First-principles data

Task: estimate the DFT-PBE result for Fe₂OSe (I4̄m2, #119) (remark: not the ground state; doubtful: it includes the strain energy of another functional's geometry).
Answer: heat of formation -0.31 eV per atom

Task: estimate the vdW-DF-cx result for Cs₃Cl₂Br (Immm, #71).
Answer: heat of formation -2.31 eV per atom

Q: What does DFT (r2SCAN) give for W₂Hf₂SeTe₇ (P3m1, #156) (remark: doubtful: it includes the strain energy of another functional's geometry)?
A: The heat of formation is -0.42 eV per atom.

Task: estimate the rev-vdW-DF2 result for SbAlO₃ (P4mm, #99).
Answer: heat of formation -2.27 eV per atom